Computed values

SrCuCrS3 (space group P21/m), spins up-up-down-down by vdW-DF2 => maximum local spin moment 2.818 μ_B, ΔE relative to the FM-initialised state 22.23 meV per Cr atom
Ba₂Hg₄Si₃GeO₁₄ (space group #6) by GGA-PBEsol => calculated bandgap 0.93 eV
RaAg2SiS4 (space group I222), on the lattice of RaAg2SiSe4 by r²SCAN => CBM effective mass 0.30 m_e
PbGeSi (space group #164), -2.4% (0001) biaxial strain by r²SCAN => volume 26.5 A^3/atom
V9Nb2 (space group C2/m) by SCAN => density of states within about 0.4 eV of the Fermi energy 1.554 states/eV per atom
G-phase MnAl₁₂, uniaxial strain ∥ [111]: +1.5% by vdW-DF-C09 => density of states within about 0.4 eV of the Fermi energy 0.298 states/eV per atom
Sr₄CaZn (space group #123), -2.4% (001) biaxial strain by HSE => density of states within about 0.2 eV of the Fermi energy 0.973 states/eV per atom, E_strain 4.607 meV/atom, average in-plane stress (tensile positive) -0.689 GPa
NbVO₄ (space group #26) by GGA-PBEsol => volume 11.8 A^3/atom
C2H8ClN5O (space group P-1) by rVV10 (remark: doubtful) => directionally averaged hole effective mass (harmonic mean) 3.674 m_e
DyPo (space group #166), +2.4% (11-20) biaxial strain by GGA-PBEsol => lattice parameter c 11.41 Å, calculated density 9.351 g/cc, nearest-neighbor distance averaged over all atoms 3.188 Å, d_min(Dy–first shell) 3.188 Å, largest Dy–ligand distance in the first coordination shell 3.251 Å, strain perpendicular to the (11-20) plane -1.692 %
NaNbO₂ (space group #187) by r²SCAN => calculated min. direct gap 1.979 eV
PbCuF₄ (space group #12) by SevenNet-0 (machine-learned potential) => frequency of the lowest Γ-point optical mode (negative values denote imaginary frequencies) 77.98 cm^-1
Cd₂YPt (space group #63) by HSE (remark: doubtful: it includes the strain energy of another functional's geometry) => ΔEf -0.75 eV/atom
IrTe₆Br₃ (space group #167), at the lattice parameters of IrTe₆I₃ by HSE06@PBE => calculated min. direct gap 1.800 eV
BC₂V₆ (space group #148), +0.5% (0001) biaxial strain by SevenNet-0 (machine-learned potential) => E_strain 0.380 meV/atom, average in-plane stress (tensile positive) 1.081 GPa
Sc2Y2GaN5 (space group R-3m) by evGW0@r2SCAN => calculated bandgap 0.97 eV